Task: estimate the optB88-vdW//rev-vdW-DF2 result for TiCl4 adsorbed on the I-precovered Si-terminated C54-TiSi2(111) surface (5.9 I/nm²) (in-plane cell area 1.36 nm²) (remark: the same calculation in rev-vdW-DF2 missed its lab check on clean surfaces; the layer has a lower arrangement that the search missed; it binds differently on the clean surface).
Answer: adsorption energy penalty vs. the clean surface (positive = weaker binding) 0.18 eV

Q: What does rev-vdW-DF2 give for SiCl2N(CH3)2* dissociation into N(CH3)2* + SiCl2* on ScSi(010) with a mixed Sc/Si termination (c < a < b) (remark: this method missed its lab check; further bonds break past the saddle)?
A: The activation energy (E_a) relative to the adsorbed reactant state is 0.88 eV.

Task: estimate the HSE06 on r²SCAN+rVV10 geometries result for polar orthorhombic ZrO2 (Pca2₁) with N on 3.12% of anion sites, charge-compensated by vacancies on 1.56% of O sites ((001) film at -2% biaxial strain (Zr32O61N2 cell), homogeneous polar-to-reversed-polar path via tetragonal symmetry).
Answer: calculated band gap (at the transition state) 4.77 eV

Q: What does r²SCAN+rVV10 give for polar orthorhombic (Pca21) HfO2 with Sr on 6.25% of the cation sites and compensating vacancies on 3.12% of the O sites ((001) film at 0% biaxial strain, one quasi-random Hf30Sr2O62 cell, uniform polarization reversal with oxygen crossing the cation planes, through Pbcm) (remark: this method missed its lab check; real films switch at far lower fields)?
A: The intrinsic E_c from the steepest slope of the path (forward) is 18.2 MV/cm and the intrinsic coercive field from the maximum slope of the switching path, backward is 18.2 MV/cm.

Task: estimate the r²SCAN+rVV10 on r²SCAN geometries result for one impact of a neutral 25 eV Ne atom on unsupported monolayer graphene (incident along the normal, aimed at a point 0.1 Å from the highest C atom, on a line that passes 0.10 Å from C at the top and 1.36 Å from C at the top, slab at 0 K, at the moment of the greatest force on the projectile) (remark: not checked against measurements; one trajectory, not a mean).
Answer: system potential energy measured from that of the unperturbed target and the free projectile 15.26 eV

Q: What does r²SCAN+rVV10 give for the reaction PH3(g) + Cl* → PH2* + HCl(g) (exchange with a surface group; the two bonds swap partners) at a surface Si atom on Si(111) with chlorine termination (in-plane supercell area of 1.15 nm²)?
A: The final-state P–Si bond length (new bond) is 2.27 Å.

Q: What does ωB97X-D3(BJ) give for the gas-phase reaction WF6 + Si(OOH)(OSiH3)3 → W(OOSi(OSiH3)3)F5 + HF (second reactant: a molecular model of a hydroperoxide; surface modeled: silica) (remark: the new group bends back onto the metal, which a surface may not allow)?
A: The 298 K reaction entropy at 1 bar is -38.9 J/(mol K) and the ΔZPVE from reactants to products is -6.5 kJ mol⁻¹.

Task: estimate the r2SCAN result for an In atom (bonded to 5 O; to 6 O without the defect; 2.21 Å from the defect) at an O vacancy (charge 0; the missing O was bonded to 1 In, 1 Ga and 2 Zn; nearest metals Zn at 1.6 Å, Zn at 1.7 Å, In at 2.2 Å, Ga at 2.4 Å and Zn at 2.8 Å) in amorphous In-Ga-Zn-O (In:Ga:Zn = 1:3:6) (remark: such values missed their lab check, which had only other elements; a learned potential made the glass).
Answer: ¹¹⁵In NQCC (C_Q) -275 MHz and asymmetry parameter η of the electric field gradient tensor 0.61

Q: What does r²SCAN-D4//ωB97X-D3(BJ) give for the gas-phase oxidative addition Ru(acac)2(CO) + HI → RuH(acac)2I(CO) (acac: acetylacetonate) (remark: the same calculation in ωB97M-V missed its lab check on activation energies)?
A: The enthalpy of the singlet transition state for step 2 of 2 relative to the separated reactants at 298 K is -11.7 kJ mol⁻¹.

Q: What does HSE06 on r²SCAN+rVV10 geometries give for layered hexagonal (held flat) Al0.75Sc0.25N with Ca on 4.17% of the cation sites and Hf on 4.17% of the cation sites (stress-free, one quasi-random Al32Sc12Hf2Ca2N48 cell) (remark: not checked against measurements)?
A: The total energy difference with respect to the wurtzite phase is 94.2 meV per formula unit.

Task: estimate the r²SCAN-D4/SMD//B3LYP-D4 result for the silicon nitride wet-etch step in which water, aided by NH3, cleaves the Si-N bond of the model cluster Si(NHSiH3)(NH2)2-NH2 in aqueous solution (3 additional explicit H₂O, etchant at 1 mol L⁻¹, associative reaction path) (remark: this method missed its lab check).
Answer: complexation free energy at 25 °C (reactant complex minus separated reactants) 10.9 kJ mol⁻¹, ΔG‡(TS1) vs. separated reactants (Si–O formation + H transfer, 25 °C) 49.7 kJ mol⁻¹, ΔG(INT1, adduct) at 25 °C relative to separated reactants 50.1 kJ mol⁻¹, Gibbs free energy of the second transition state (H transfer) relative to the separated reactants at 25 °C 45.8 kJ mol⁻¹, free energy of intermediate 2 (an adduct) with respect to the isolated reactants at 25 °C -2.8 kJ mol⁻¹ and Gibbs energy of the third reaction intermediate (adduct) minus the summed Gibbs energies of the individual reactants at 25 °C -6.4 kJ mol⁻¹

Task: estimate the r²SCAN+rVV10 on rescaled PBEsol geometries result for the (3 -1 1) surface of Pt (Fm-3m) (unreconstructed, vicinal to (100)) (remark: not checked against measurements).
Answer: surface energy σ 2.35 J/m^2

Q: What does r²SCAN ΔSCF on r²SCAN+rVV10 geometries give for a C atom (bonded to 2 H and 2 C; one of 2 alike) of intact adsorbed BuSH on bare monoclinic-phase ZrO2 (-111) substrate (areal coverage of 0.75 per square nanometer) (remark: its lab check passed, but had no case like this; at best metastable, as a reacted form is lower)?
A: The C 1s binding energy (referenced to the vacuum level of the adsorbate-free surface, calibrated to one measured line) is 289.87 eV.

Q: What does transition-state theory with Eckart tunneling on PW6B95-D3(BJ)//ωB97X-D3(BJ) give for the oxidative addition of CH4 to Ru(cod)(CO)2 in the gas phase, giving RuH(CH3)(cod)(CO)2 (cod: 1,5-cyclooctadiene) (remark: the same calculation in ωB97M-V missed its lab check on rates; may be far slower at low pressure)?
A: The common logarithm of the high-pressure limiting rate coefficient in cm³ molecule⁻¹ s⁻¹ at 100 °C is -24.6, the common logarithm of the high-pressure limiting rate coefficient in cm³ molecule⁻¹ s⁻¹ at 200 °C is -22.3, the common logarithm of the high-pressure limiting rate coefficient in cm³ molecule⁻¹ s⁻¹ at 300 °C is -20.7 and the common logarithm of the high-pressure limiting rate coefficient in cm³ molecule⁻¹ s⁻¹ at 400 °C is -19.6.

Task: estimate the r2SCAN result for Al on Ga's site near the interface of amorphous Al2O3 on amorphous InGaZnO4 (2.6 Å into the amorphous InGaZnO4 from interface 2) (remark: one site in one model; shallow levels aren't counted).
Answer: thermodynamically stable charge state for all Fermi levels in the gap of amorphous InGaZnO4 0.00 e

Task: estimate the HISS result for interstitial hydrogen in amorphous indium silicon oxide (In:Si = 5:1) (average over sites) (remark: a learned potential made the glass; leaves out levels buried in the valence band, so may be too shallow).
Answer: position of the filled H Kohn–Sham state relative to the CBM at charge -1 -2.79 eV